Calculated properties

AlCuPt$_{2}$ (space group P4/mmm), substitutional indium impurity at the copper site (In$_\text{Cu}$), 8.33% In substitution by r2SCAN meta-GGA → N(E) within ~0.4 eV of E$_{F}$ 0.205 states/eV per atom
MgFeC2O6 (space group R-3), Cd substituting for Fe, 1 in 4 by r²SCAN+rVV10 → N(E) within ~0.4 eV of E$_{F}$ 0.022 states/eV per atom, spin polarization near E$_{F}$ -100 %, total magnetic moment per cell 12 μB, max. atomic spin moment m$_{s}$ 3.590 μB
SrAs3 (space group C2/m), P substituting for As (3-fold site), 1 in 48 by rMS-RPBEl → N(E) within ~0.4 eV of E$_{F}$ 0.100 states/eV per atom
Ir$_{4}$ScLa$_{2}$Sb$_{3}$ (space group C222), substitutional silver impurity at the iridium site (Ag$_\text{Ir}$) (site 1 of 3), site fraction 1/12 by optB86b-vdW → N(E) within ~0.4 eV of E$_{F}$ 0.644 states/eV per atom
Nb$_{3}$Se$_{4}$ (space group P6$_{3}$/m) by DFT (PBEsol) → N(E) within ~0.4 eV of E$_{F}$ 0.414 states/eV per atom
AuNb$_{4}$SiC$_{2}$ (space group P$\bar{6}$m2) by HISS → N(E) within ~0.4 eV of E$_{F}$ 0.341 states/eV per atom
Mo$_{3}$BaSe$_{3}$ (space group P6$_{3}$/m) by HSE06 hybrid DFT → N(E) within ~0.4 eV of E$_{F}$ 0.253 states/eV per atom
Al$_{2}$V (space group Fddd), substitutional germanium impurity at the aluminum site (Ge$_\text{Al}$) (next to 8 Al and 4 V), site fraction 1/32 by r2SCAN meta-GGA → N(E) within ~0.4 eV of E$_{F}$ 0.582 states/eV per atom
InAg$_{2}$AuCa$_{4}$ (space group R$\bar{3}$m), substitutional gallium impurity at the gold site (Ga$_\text{Au}$), site fraction 1/4 by r2SCAN meta-GGA → N(E) within ~0.4 eV of E$_{F}$ 0.554 states/eV per atom
CdLiRbCsF$_{6}$ (space group F$\bar{4}$3m) by DFT (PBEsol) (remark: doubtful) → N(E) within ~0.4 eV of E$_{F}$ 0.781 states/eV per atom
cubic Laves phase Co$_{2}$Ti, substitutional silver impurity at the cobalt site (Ag$_\text{Co}$), site fraction 1/16 by HSE12s → N(E) within ~0.4 eV of E$_{F}$ 0.741 states/eV per atom
anticotunnite magnesium silicide, substitutional silver impurity at the magnesium site (Ag$_\text{Mg}$) (12-fold site), site fraction 1/16 by DFT-LDA → N(E) within ~0.4 eV of E$_{F}$ 0.243 states/eV per atom
HfW2TiO8 (space group Imm2), N substituting for O (site 1 of 4), 3.12% N by r2SCAN meta-GGA (remark: doubtful: the average over energy may be far from the value at the Fermi level itself, and can even change the other way) → N(E) within ~0.4 eV of E$_{F}$ 0.388 states/eV per atom
Al$_{4}$Ni$_{3}$Co$_{2}$Ti (space group P4mm), substitutional zinc impurity at the aluminum site (Zn$_\text{Al}$) (site 2 of 4), 25% Zn substitution by DFT (PBEsol) → N(E) within ~0.4 eV of E$_{F}$ 0.638 states/eV per atom
Al$_{6}$Co (space group P$\bar{1}$) by BLYP → N(E) within ~0.4 eV of E$_{F}$ 0.411 states/eV per atom
Sc$_{6}$GeAs$_{2}$Te$_{3}$ (space group P$\bar{1}$), neutral arsenic-on-tellurium antisite defect (As$_\text{Te}$) (site 2 of 2), cell size N$_{atoms}$ = 36 by optB88-vdW → N(E) within ~0.4 eV of E$_{F}$ 0.383 states/eV per atom